Calculated properties

crystal & symmetry & case & method & cell volume per atom [Å³/atom] \\
\hline
FeCdO$_4$ & No. 74 & at 9 GPa & DFT-PBEsol & 12 \\